Calculated properties

crystal & space group & system & method & remark & direction-averaged hole mass m$_{h}$ (harmonic mean) [m0] \\
\hline
Sr2HfTiO6 & Amm2 & +4.5% shear strain between [001] and [100] & GGA-PBEsol & doubtful & 1.316 \\
GaS & - & sheet & GGA-PBE & doubtful & 2.741 \\
Y6ScGaN8 & C2/m & - & GGA-PBEsol & doubtful: the gap is so narrow that the bands may be inverted & 0.414 \\
HfZr2SiO8 & C222 & - & GGA-PBEsol & doubtful & 3.309 \\